Calculated properties

When an interstitial Cr atom in orthorhombic Sb₂Se₃ in Pnma, no. 62 (chemical potentials referenced to the elemental phases) is calculated with rev-vdW-DF2 with HSE06 band edges (remark: a lower state may be missing; not checked against measurements), the defect formation energy at mid-gap is 0.19 eV and the equilibrium charge state for a mid-gap Fermi level is 3 e.
We ran HSE on an In antisite on the P site in zinc-blende InP (charge 0, spin 1, about C3v symmetry, nucleus: In with 4 P at 2.55 to 2.56 Å, 6.48 Å from the atom with the most spin, mean of 6 alike) (remark: the isotropic part lacks core polarization) and found that its A_iso(¹¹⁵In) is 26.5 MHz and its anisotropic ¹¹⁵In hyperfine interaction constant b (A∥ = a + 2b) is 3.72 MHz.
We ran HISS + transition-state theory with a kT/h prefactor on a dangling bond on an As atom bonded to two Ga and one As, near the interface of Al₂O₃ deposited on the As-terminated GaAs(001) surface (1.6 Å into the GaAs from interface 2, the lower As-terminated (001) face of GaAs against Al2O3, total charge 0, reaction: As-H + H2O → As-OH + H2) (remark: one path at one site in one model; a route with other bond changes is lower; an end point may not be fully relaxed; more than one step, with one saddle converged; a lower spin state wasn't relaxed; not checked against measurements) and found that its zero-point-corrected log10 of the reverse reaction rate in s⁻¹ at 125 °C is -14.7 and its zero-point-corrected log10 of the reverse reaction rate in s⁻¹ at 400 °C is -3.2.
We ran ωB97X-D3(BJ) on the product complex of the gas-phase ligand exchange W((CH3)3CN)2(N(CH3)2)2 + AlH3 → WH((CH3)3CN)2(N(CH3)2) + AlH2(N(CH3)2) (multiplicity = 1) and found that its entropy with respect to the infinitely separated reactants (298 K, 1 bar) is -197.6 J/(mol K), its N–Al distance for the extra bond between the two reactants is 1.93 Å, its Mayer bond order of the additional N–Al bond between the two reactants is 0.65 and its sum of Hirshfeld atomic charges Σq over the fragment from reactant 1 is 0.14 e.
When Mn on Ga's site next to interstitial Be in wurtzite GaN in P63mc (charge +2, Cs symmetry, local vibrational mode: the 2nd highest of 7) is calculated with RPBE at r2SCAN's lattice, the mode frequency (harmonic) is 820 1/cm.
We ran HSE on an Au-on-Si substitution in α-quartz SiO₂ (ground-state configuration in each charge state) (remark: the supercell may bias an open shell's anisotropy; not checked against measurements) and found that its formation energy change ΔE_form at the VBM for defect charge +1 and a -1.5% hydrostatic change in cell volume is 56 meV, its formation energy change ΔE_form at the VBM for defect charge +1 and a +1.5% hydrostatic change in cell volume is -42 meV, its E_form(ε_biax = -2%) − E_form(ε_biax = 0), (001) plane, q = +1, E_F = E_V is 55 meV, its E_form(ε_biax = +2%) − E_form(ε_biax = 0), (001) plane, q = +1, E_F = E_V is 1 meV, its formation enthalpy change of the defect in charge state +1 with uniaxial loading along [100] to -1% strain, preferred orientation, Fermi energy at the valence-band edge is -28 meV and its formation enthalpy change of the defect in charge state +1 with uniaxial loading along [100] to +1% strain, preferred orientation, Fermi energy at the valence-band edge is -23 meV.
We ran r²SCAN on a Ga atom (bonded to 4 O; 3.44 Å from the defect) at interstitial H (charge -1; as H on metal; nearest metals In at 2.0 Å, In at 2.0 Å, Zn at 2.6 Å, Zn at 3.0 Å and Ga at 3.2 Å) in a-In–Ga–Zn–O with cation ratio In:Ga:Zn = 5:1:3 (remark: not checked against measurements; a learned potential made the glass; usually not the lowest form at this charge; without the cell's charged background, about 0.2 eV higher per unit of positive charge; with the core hole its sign may differ) and found that its initial-state chemical shift of the Ga 1s binding energy from its mean in the defect-free film is -0.10 eV and its initial-state Ga 1s core-level binding energy shift relative to the same atom in the defect-free structure is -0.05 eV.
When the oxygen vacancy near the interface between amorphous Al₂O₃ and SnO(001) (7.6 Å into the SnO from interface 1, total charge 0, reaction: the O vacancy + H2 → 2 H on its cations) is calculated with RPBE + transition-state theory with a kT/h prefactor (remark: one path at one site in one model; not checked against measurements), the lg(k_f/s⁻¹), ZPE-corrected, at 125 °C is 10.4, the lg(k_f/s⁻¹), ZPE-corrected, at 400 °C is 11.6, the zero-point-corrected log10 of the reverse reaction rate in s⁻¹ at 125 °C is 1.4 and the zero-point-corrected log10 of the reverse reaction rate in s⁻¹ at 400 °C is 6.3.